Simulation summary

Task: estimate the PBEsol on r²SCAN+rVV10 geometries result for a t-Hf0.5Zr0.5O2 (001) slab in vacuum (P42/nmc, 6 cation layers) (Miller indices referred to a 3.6 × 3.6 × 5.2 Å cell, alternating Hf and Zr planes, 1 O replaced by NH per 26 Å² cell on each surface) (remark: not checked against measurements; sensitive to the arrangement of H).
Answer: magnitude of the vacuum potential step across the slab 0.00 eV

Task: estimate the r²SCAN+rVV10 result for a free-standing (112) film of 8 cation layers cut from tetragonal (P42/nmc) HfO2 (indexed on a 3.6 × 3.6 × 5.2 Å cell, with 5 H2O taken up on each face per 36 Å² cell) (remark: not checked against measurements; the film left that phase as it relaxed, and what it became depends on the search; some molecules are loosely bound and turn easily; sensitive to the arrangement of H).
Answer: magnitude of the vacuum potential step across the slab 0.01 eV

Task: estimate the LDA on r²SCAN+rVV10 geometries result for a free-standing (112) film of 8 cation layers cut from tetragonal (P42/nmc) ZrO2 (indexed on a 3.6 × 3.6 × 5.2 Å cell, with 1 HCl taken up on each face per 37 Å² cell) (remark: not checked against measurements; it may have no barrier to the lower form; sensitive to the arrangement of H; only metastable).
Answer: magnitude of the vacuum potential step across the slab 0.23 eV

Q: What does r²SCAN on r²SCAN+rVV10 geometries give for a free-standing α-Al2O3(0001) slab (corundum, R-3c) with 8 cation layers (planes indexed using lattice constants 4.8, 4.8, 13.0 Å, after adsorption of 2 HF on each face of the 20 Å² cell) (remark: not checked against measurements; sensitive to the arrangement of H)?
A: The magnitude of the vacuum potential step across the slab is 1.49 eV.

Task: estimate the r²SCAN on r²SCAN+rVV10 geometries result for a free-standing (100) film of 8 cation layers cut from anatase (I41/amd) TiO2 (2×1 cell, with 2 H2O taken up on each face per 72 Å² cell) (remark: not checked against measurements; sensitive to the arrangement of H).
Answer: magnitude of the vacuum potential step across the slab 0.01 eV

Task: estimate the PBEsol on r²SCAN+rVV10 geometries result for a free-standing (110) film of 8 cation layers cut from cubic (fluorite, Fm-3m) CeO2 (with 4 H2O taken up on each face per 42 Å² cell) (remark: not checked against measurements; sensitive to the arrangement of H).
Answer: magnitude of the vacuum potential step across the slab 0.00 eV

Q: What does LDA on r²SCAN+rVV10 geometries give for a free-standing wurtzite (P6_3mc) GaN(11-20) slab with 10 cation layers (each surface carrying 4 added H2O per 29 Å²) (remark: not checked against measurements; some molecules are loosely bound and turn easily; sensitive to the arrangement of H)?
A: The magnitude of the vacuum potential step across the slab is 0.01 eV.

Task: estimate the r²SCAN on r²SCAN+rVV10 geometries result for an unsupported ultrathin film of rutile-phase GeO2 (P42/mnm) consisting of 4 cation planes parallel to (110) (double-sided adsorption, 4 H2O per side per (2×1) cell of 36 Å²) (remark: not checked against measurements; some molecules are loosely bound and turn easily; sensitive to the arrangement of H).
Answer: magnitude of the vacuum potential step across the slab 0.01 eV

Task: estimate the LDA on r²SCAN+rVV10 geometries result for a free-standing (0001) film of 6 cation layers cut from α (corundum, R-3c) Ga2O3 (indexed on a 5.0 × 5.0 × 13.4 Å cell, with 1 H2O taken up on each face per 22 Å² cell) (remark: not checked against measurements; sensitive to the arrangement of H).
Answer: magnitude of the vacuum potential step across the slab 0.01 eV